ZrRuPtSi₂ [I-4m2, #119] | DFT (PBE) | V/N 15.8 Å³ per atom
InGa₂AlAs₄ [Cm, #8], under uniaxial strain of -0.75% in the [001] direction | DFT-LDA | electron effective mass m* 0.04 m0